Calculated properties

HLE17 predicts that CdHg₂Te₃ [Cmc2₁] (remark: doubtful: the gap is so narrow that the bands may be inverted) has an orientationally averaged effective hole mass (harmonic average) of 0.086 m₀. HSE06 predicts that Cd2Si2AsP3 [C2] has an average Si-site bond length (4 nearest neighbors) of 2.282 angstrom. PBEsol predicts that K2AsBr5 [C2] (remark: doubtful) has an average electron effective mass of 0.72 m₀. r2SCAN predicts that RbKCaSnO₄ [P2/m] (+3% biaxial strain in the (001) plane, other dimensions held) has a nearest-neighbor distance averaged over all atoms of 2.334 angstrom, a minimum first-shell distance around Rb of 2.906 angstrom and a maximum distance from Rb to its first-shell neighbors of 3.008 angstrom.